{"formula": "delafossite silver indium oxide", "sg": "R-3m", "case": "biaxially strained by -3% in the (11-20) plane", "xc": "HSE06", "mean electron mass [electron masses]": 0.36}
{"formula": "C13H11Br2N2Sb", "sg": "Cm", "xc": "LAK", "remark": "doubtful", "mean electron mass [electron masses]": 3.22}
{"formula": "1:2 ordered perovskite barium magnesium tantalate", "xc": "HSE06", "mean electron mass [electron masses]": 0.68}
{"formula": "C6H2F4O2", "sg": "P21/c", "case": "+3% (010) biaxial strain, out-of-plane dimension fixed", "xc": "GLLB-SC", "mean electron mass [electron masses]": 0.77}
{"formula": "C6H18Cr2N12", "sg": "R-3", "case": "pressurized to 4 GPa", "xc": "r²SCAN+rVV10", "mean electron mass [electron masses]": 2.81}
{"formula": "Pb2HgSSe2", "sg": "Cmc21", "xc": "PBEsol", "remark": "doubtful: the gap is so narrow that the bands may be inverted", "mean electron mass [electron masses]": 0.21}
{"formula": "MoSbF6", "sg": "P-3", "xc": "PBEsol", "remark": "not the ground state; doubtful: the cells may be in different spin or electronic states, so their differences needn't come from the stated change", "mean electron mass [electron masses]": 5.99}
{"formula": "ordered PbMg2S0.5Se2.5", "sg": "P3m1", "case": "using the Pb2Cd4SSe5 cell parameters", "xc": "HSE06", "mean electron mass [electron masses]": 0.84}
{"formula": "C4F6", "sg": "R-3m", "xc": "LDA", "remark": "doubtful", "mean electron mass [electron masses]": 4.75}
{"formula": "CuPt-ordered GaP0.5As0.5", "case": "pressurized to 0.5 GPa", "xc": "PBEsol", "mean electron mass [electron masses]": 0.09}
{"formula": "SnZnO2", "sg": "P21/m", "xc": "r²SCAN+D3(BJ)", "mean electron mass [electron masses]": 0.37}
{"formula": "Rb3NbSe2Te2", "sg": "Fmm2", "xc": "TM", "mean electron mass [electron masses]": 0.96}
{"formula": "K7Ag5Sb4O16", "sg": "P2", "xc": "PBEsol", "mean electron mass [electron masses]": 0.51}
{"formula": "Be2HgZn2Se5", "sg": "R3m", "xc": "PBEsol", "mean electron mass [electron masses]": 0.11}
{"formula": "LuScCu2O2Se2", "sg": "P4mm", "case": "-4.5% uniaxial strain parallel to [110]", "xc": "r2SCAN", "mean electron mass [electron masses]": 1.06}
{"formula": "MgAgGaSe3", "sg": "Cm", "xc": "r2SCAN", "mean electron mass [electron masses]": 0.14}
{"formula": "KMgBiBr6", "sg": "P312", "case": "pressurized to 3 GPa", "xc": "r2SCAN", "mean electron mass [electron masses]": 0.73}
{"formula": "Pb6SSe2Te3", "sg": "C2/m", "xc": "LAK", "remark": "doubtful", "mean electron mass [electron masses]": 0.18}
{"formula": "ordered Rb1.5K0.5CuSb", "sg": "Pm", "xc": "GLLB-SC", "mean electron mass [electron masses]": 0.57}
{"formula": "Lu2O3", "sg": "R-3c", "xc": "M06-SX", "mean electron mass [electron masses]": 0.35}
{"formula": "In2Si2O7", "sg": "Fd-3m", "case": "at 10 GPa", "xc": "PBEsol", "mean electron mass [electron masses]": 0.29}
{"formula": "ordered In0.2Al0.8As0.8Sb0.2", "sg": "I-4m2", "case": "biaxially strained by +1.6% in the (001) plane", "xc": "r2SCAN", "mean electron mass [electron masses]": 0.13}
{"formula": "C5N4", "sg": "R3c", "xc": "r²SCAN+rVV10", "mean electron mass [electron masses]": 2.10}
{"formula": "Mg2PbCl6", "sg": "P-31m", "xc": "PBEsol", "mean electron mass [electron masses]": 0.83}
{"formula": "HgN6", "sg": "P21/c", "case": "biaxially strained by +1.5% in the (100) plane", "xc": "rev-vdW-DF2", "remark": "doubtful", "mean electron mass [electron masses]": 7.77}
{"formula": "CsTlAg2Br4", "sg": "I222", "xc": "PBEsol", "mean electron mass [electron masses]": 3.17}
{"formula": "ordered Cd0.25Mg0.75S0.625Te0.375", "sg": "P3m1", "case": "+1% (0001) biaxial strain, out-of-plane dimension fixed", "xc": "r²SCAN+rVV10", "mean electron mass [electron masses]": 0.28}
{"formula": "InGa5Te3Se3", "sg": "Cm", "case": "biaxially strained by -0.5% in the (001) plane", "xc": "r²SCAN+D3(BJ)", "mean electron mass [electron masses]": 0.26}
{"formula": "PbTl2Se2O8", "sg": "R-3m", "xc": "HSE06", "mean electron mass [electron masses]": 1.02}
{"formula": "strontium zirconate", "sg": "Pnma", "case": "+3% (100) biaxial strain, out-of-plane dimension fixed", "xc": "HSE06", "mean electron mass [electron masses]": 0.63}
{"formula": "H2Ca2O3", "sg": "P-3m1", "case": "+0.8% uniaxial strain parallel to [11-20]", "xc": "LDA", "mean electron mass [electron masses]": 0.50}
{"formula": "Mg3Zn3S2Se4", "sg": "P3m1", "case": "pressurized to 2 GPa", "xc": "r2SCAN", "mean electron mass [electron masses]": 0.19}